First-principles data

| formula | case | method | remark | thermodynamic charge transition level ε(+1/0) above the valence-band maximum of bixbyite In2O3 [eV] | thermodynamic charge transition level ε(-1/-2) above the valence-band maximum of bixbyite In2O3 [eV] |
|---|---|---|---|---|---|
| interstitial oxygen close to the interface of amorphous Al2O3 with the (001) face of In2O3 in the bixbyite structure | z = 1.9 Å into a-Al2O3 (z = 0 at interface 2), bonding neighbors: q = +2, 2 Al + 1 In, and q = -2, 4 Al | r²SCAN | one site in one model; one charge is only metastable; the glass itself may hold the carrier; the defect moves or rebonds away from this site; its depth differs with its charge; the same calculation in HSE06 missed its lab check | 0.34 | 1.73 |